Computed values

Task: estimate the r²SCAN result for Si7Ge3Sn4 [R3m] (at 3 GPa).
Answer: N(E) within ~0.4 eV of E_F 0.098 states/eV per atom

Q: What does PBE give for beta-Sn3N4 [P63/m]?
A: The average volume per atom is 17.2 Å³ per atom.

Task: estimate the PBE result for the magnesium hafnium arsenide MgHfAs2 [I-42d, No. 122].
Answer: ΔH_f -0.50 eV per atom

Q: What does LDA give for the nickel silicide NiSi [Pmmn, No. 59] (under biaxial strain of +3.6% in the (010) plane)?
A: The N(E) within ~0.2 eV of E_F is 0.295 states/eV per atom, the ⟨v_F⟩ is 5.861 10⁵ m/s, the E(ε) − E(0) is 18.00 meV atom⁻¹ and the half-trace of the in-plane stress tensor (compression negative) is 5.466 GPa.